Computed values

UBC (Cmcm), +2.4% biaxial strain in the (001) plane | PBEsol+SOC | near-Fermi-level density of states (DOS, window half-width ≈ 0.2 eV): 1.469 states/eV per atom | E_strained − E_unstrained: 19.20 meV atom⁻¹ | direction-averaged in-plane stress σ_ip (positive for tension): 10.50 GPa
VAg5Zn4 (P4/mmm) | PBEsol | near-Fermi-level density of states (DOS, window half-width ≈ 0.2 eV): 0.467 states/eV per atom | near-E_F spin polarization: 0.63 % | largest on-site spin moment: 0.351 μB
AgInSn (F-43m), lattice parameters set to CuInSn values | PBEsol | near-Fermi-level density of states (DOS, window half-width ≈ 0.2 eV): 0.327 states/eV per atom | average v_F: 12.05 10⁵ m/s | VRH shear modulus G: 17.32 GPa | Hill-averaged Young's modulus: 49.67 GPa | stiffness matrix element C11: 147.4 GPa | stiffness matrix element C12: 114.1 GPa
TiMoCN (R3m) | r²SCAN | near-Fermi-level density of states (DOS, window half-width ≈ 0.2 eV): 0.368 states/eV per atom | average v_F: 5.448 10⁵ m/s
Ag8Pb (I4/mmm) | BLYP | near-Fermi-level density of states (DOS, window half-width ≈ 0.2 eV): 0.224 states/eV per atom
MgVF6 (R-3) | GAM | near-Fermi-level density of states (DOS, window half-width ≈ 0.2 eV): 0.921 states/eV per atom | near-E_F spin polarization: 100 % | largest on-site spin moment: 1.042 μB
Ir3Zn4 (R-3m) | HSE06 | near-Fermi-level density of states (DOS, window half-width ≈ 0.2 eV): 0.430 states/eV per atom | VRH shear modulus G: 49.48 GPa | Hill-averaged Young's modulus: 135.4 GPa | stiffness matrix element C11: 264.3 GPa | stiffness matrix element C12: 151.8 GPa | stiffness matrix element C13: 113.5 GPa
Ti2Co4AgIr (P4/mmm) | PBEsol | near-Fermi-level density of states (DOS, window half-width ≈ 0.2 eV): 0.987 states/eV per atom
Fe2Pt3Ni2 (Cm) | PBEsol | near-Fermi-level density of states (DOS, window half-width ≈ 0.2 eV): 1.064 states/eV per atom | near-E_F spin polarization: -44.69 % | largest on-site spin moment: 2.869 μB
Pd2Ge (P4/nmm), +1.2% biaxial strain in the (001) plane | r²SCAN | near-Fermi-level density of states (DOS, window half-width ≈ 0.2 eV): 0.185 states/eV per atom | E_strained − E_unstrained: 3.088 meV atom⁻¹ | direction-averaged in-plane stress σ_ip (positive for tension): 2.652 GPa
Al3CoNi (P3m1), lattice parameters set to Al3NiPt values | MS0 | near-Fermi-level density of states (DOS, window half-width ≈ 0.2 eV): 0.646 states/eV per atom
Sc3Co2Al4 (P-6), without spin polarization | LDA | near-Fermi-level density of states (DOS, window half-width ≈ 0.2 eV): 0.704 states/eV per atom
BaSrIrMg (R3m), -2.4% (0001) biaxial strain | vdW-DF2 | near-Fermi-level density of states (DOS, window half-width ≈ 0.2 eV): 0.723 states/eV per atom
LaIrIn2 (Cmcm) | TM | near-Fermi-level density of states (DOS, window half-width ≈ 0.2 eV): 0.626 states/eV per atom
SrAuP (I-4m2) | HSE06 | near-Fermi-level density of states (DOS, window half-width ≈ 0.2 eV): 0.090 states/eV per atom | VRH shear modulus G: 33.57 GPa | Hill-averaged Young's modulus: 86.79 GPa | stiffness matrix element C11: 124.1 GPa | stiffness matrix element C12: 34.10 GPa | stiffness matrix element C13: 41.42 GPa
NbCrN (P4/nmm) | rMS-RPBEl | near-Fermi-level density of states (DOS, window half-width ≈ 0.2 eV): 0.366 states/eV per atom